Computed values

compound & symmetry & theory & electronic dielectric permittivity ε$_{el}$ (r2SCAN meta-GGA) \\
\hline
Y$_{2}$O$_{2}$(SO$_{4}$) (yttrium oxysulfate) & C2/c, No. 15 & r2SCAN meta-GGA & 3.51 \\
BCaO$_{5}$Sb & C2/c, No. 15 & r2SCAN meta-GGA & 3.54 \\
ScSe$_{3}$Y & Fddd, No. 70 & r2SCAN meta-GGA & 7.57 \\
KZnH$_{3}$ & C2/c & r2SCAN meta-GGA & 2.70 \\